Calculated properties

Compound & Space group & Method & Remark & Formation energy [eV per atom] \\
\hline
Ti3V3C4 & P3m1 & PET-OMat-S (machine-learned potential) & - & -0.55 \\
Ga2AlSb3 & F222, #22 & r²SCAN & doubtful: it includes the strain energy of another functional's geometry & 0.08 \\
SnGeSeTe3 & Cmc21 & DFT-LDA & doubtful: it includes the strain energy of another functional's geometry & -0.09 \\
Zr2Nb2CN & P3m1, #156 & RPA@r²SCAN & - & -0.83 \\
ordered ZnS0.5Se0.5 & P-4m2, #115 & DFT-LDA & doubtful: it includes the strain energy of another functional's geometry & -0.76 \\
YSc2GaN4 & Cm, #8 & SOGGA11 & - & -1.22 \\
ZrFeH & Pmma, #51 & rVV10 & - & -0.28 \\
C6H2B2Cl2Se4 & P-1, #2 & rev-vdW-DF2 & - & -0.06 \\
Lu6Zn4CdSi & Cmmm, #65 & HSE & - & -0.40 \\
Y2Ni5Si2 & P4/mmm & HSE & - & -0.62 \\
Rh5Cu2 & Immm & HSE & doubtful: it includes the strain energy of another functional's geometry & 0.06 \\
NbNi5Pd3 & Imm2, #44 & MACE-MPA-0 (machine-learned potential) & - & -0.14 \\